First-principles data

crystal & functional & computed band gap [eV] & experiment \\
\hline
chalcopyrite CuGaSe$_{2}$ & DD-r2SCANH with spin-orbit coupling & 1.23 & band gap = 1.7 eV (chalcopyrite, 298 K) \\